According to r2SCAN meta-GGA, Rb2CuAuI4Br2 (Fmmm) has a hole effective mass (harmonic mean over directions) of 0.285 m_0.